Simulation summary

| Formula | Space group | Case | Method | Remark | ²⁹Si a$_{iso}$ [MHz] | Anisotropic HF interaction constant b for ²⁹Si (defined by A∥ = a + 2b) [MHz] |
|---|---|---|---|---|---|---|
| 3C-SiC | F-43m | Be on Si's site, 3C polytype, charge -1, spin 1/2, about C3v symmetry, nucleus: Si with 4 C at 1.86 to 1.90 Å, 1.86 Å from the atom with the most spin, mean of 3 alike | r2SCAN on HSE06 geometries | the isotropic part lacks core polarization | 25.3 | 0.65 |
| diamond cubic Si | Fd-3m | Au on Si's site next to interstitial Cr, charge +1, spin 1, about C3v symmetry, nucleus: Si with 3 Si at 2.35 to 2.40 Å, 1 Au at 2.49 Å and 1 Cr at 2.72 Å, 2.72 Å from the atom with the most spin, mean of 3 alike | PBEsol on HSE06 geometries | may be spin-contaminated; the isotropic part lacks core polarization | 29.7 | 5.84 |